ordered Zr0.5Ti0.5Si2 in F222, #22, Ta_Zr center, 1 in 6 by PBEsol → substitutional energy 0.0 eV
ordered InP0.5As0.25Sb0.25 in P-42m, #111, Sn_Sb center, 1 in 4 by PET-OMat-S (machine-learned potential) → substitutional energy 0.8 eV
Cd3Hg3S2Se4 in P3m1, #156, Cl_Se center (site 2 of 4), 1 in 12 by PBEsol (remark: doubtful: it includes the strain energy of another functional's geometry) → substitutional energy -0.2 eV
ordered Sn0.25Si0.75 in P3m1, #156, Sb_Sn center, 1 in 9 by PET-OMat-S (machine-learned potential) → substitutional energy 0.3 eV
chalcopyrite CdSiAs2 in I-42d, In substituting for Cd, 1 in 8 by PBE → substitutional energy 0.6 eV
Mg2TiGeO6 in R3, In substituting for Ti, 1 in 4 by MACE-MPA-0 (machine-learned potential) → substitutional energy 5.8 eV
AlNbO4 in Cmmm, #65, Ti_Nb center, under +2% of biaxial strain in the (001) plane ({001} on the underlying tetragonal axes), 1 in 4 by PBE → substitutional energy 0.8 eV
rutile GeO2 in P42/mnm, P substituting for O, 1 in 16 by MACE-MPA-0 (machine-learned potential) → substitutional energy 7.2 eV